{"formula": "aqueous conversion of [Zr(C2O4)2(H2O)4] (square antiprismatic, singlet, ligand bound by 4 carboxyl O) to [Zr(C2O4)2(H2O)5] (tricapped trigonal prismatic, singlet, ligand bound by 4 carboxyl O)", "case": "balanced by liquid water; ligand, in any protonation state: oxalate", "xc": "r2SCAN-D4/SMD//B3LYP-D4 with no outer waters", "remark": "not checked against measurements", "ΔG⦵ at 25 °C [kJ mol⁻¹]": 29.1}
{"formula": "aqueous conversion of [As(OH)2(H2O)]⁺ (trigonal pyramidal, singlet) to [As(OH)2(H2O)2]⁺ (seesaw, singlet)", "case": "balanced by liquid water", "xc": "ωB97M-V/SMD//B3LYP-D4 with 12 explicit outer waters and a learned potential's vibrations", "remark": "not checked against measurements; unsure by about 10 kJ/mol", "ΔG⦵ at 25 °C [kJ mol⁻¹]": 12.0}